DFT results

compound & space group & method & remark & result \\
\hline
MgCd2Se3 & Imm2 & HSE06, with r2SCAN's spin-orbit correction & - & calculated band gap in the photodiode 2.02 eV \\
TiNiO$_{3}$ & #161 & Boltzmann equation in r2SCAN+U & without scattering by spins & ratio of the best direction's lattice thermal conductivity to the worst's at 300 K by the Boltzmann equation in r2SCAN+U 1.01; lattice thermal conductivity in its worst direction at 300 K by the Boltzmann equation in r2SCAN+U 13.29 W/(m K); mean lattice thermal conductivity in r2SCAN+U at 300 K 13.33 W/(m K) \\